When a Si dangling bond (backed by two Si and one Ge, a centre of the Pb family) near the interface of SiO2 on biaxially strained Si0.5Ge0.5(001) (in-plane lattice constant of Si) (0.9 Å into the Si0.5Ge0.5 from interface 1, total charge 0, reaction: Si• + HCl → Si-Cl + H) is calculated with r2SCAN+rVV10 (remark: one path at one site in one model; the released atom ends up bonded, not free; the products have a lower arrangement; not checked against measurements), the EFS relative to neutral DB + HCl(g) is -0.31 eV.